First-principles data

wurtzite GaN in P63mc, W on Ga's site, charge +1, 2 unpaired electrons, no free-carrier scattering, 1e20 defects/cm³ by HSE06 (partly with r2SCAN force constants) + T-matrix and Boltzmann transport (remark: the same calculation in r2SCAN missed its lab check on dopants that give free carriers; the defect's scattering is probably a little low; leaves out scattering by the defect's spin or reorientation; from a small supercell, whose images affect the defect strongly) -> κ_lat perpendicular to c at 300 K 98.6 W/m-K, κL ∥ c at 300 K 91.1 W/m-K
ZnInGaO4 in R3m, manganese incorporated on the indium sublattice (Mn(In)), orientationally averaged, ordered configuration, 1×10²⁰ cm⁻³ defects in the +1 charge state with 3 unpaired electrons each, without scattering by free carriers by r2SCAN + T-matrix and Boltzmann transport (remark: this method missed its lab check on dopants that give free carriers; the defect's scattering is probably a little low; leaves out scattering by the defect's spin or reorientation; the change in the bonds probably reaches beyond the atoms calculated; the real, disordered material conducts heat much less well) -> lattice thermal conductivity at 300 K with a boundary scattering length of 20 nm 5.23 W/m-K, lattice thermal conductivity at 300 K with a boundary scattering length of 100 nm 9.11 W/m-K, lattice thermal conductivity at 300 K with a boundary scattering length of 1000 nm 15.2 W/m-K